Calculated properties

| Formula | Symmetry | Case | Functional | Remark | Result | experiment |
|---|---|---|---|---|---|---|
| TiKS2 | R3m | (11-20)-oriented surface, 7.1-Å-thick slab | r2SCAN+D3(BJ) | - | ionization potential 2.20 eV | - |
| Cu3AgLa2As4 | C222 | Ge substitutional on As (site 2 of 3), 1 out of 12 | DFT (PBEsol) | doubtful | substitution energy E_sub 0.17 eV | - |
| GaIn2Pt5 | Pbam | - | r2SCAN meta-GGA | - | mean atomic volume 16.3 Å³ per atom | - |
| cubic mercuric fluoride | - | - | r2SCAN meta-GGA | - | a-axis lattice constant 5.547 Å | a = 5.54 Å (fluorite type) |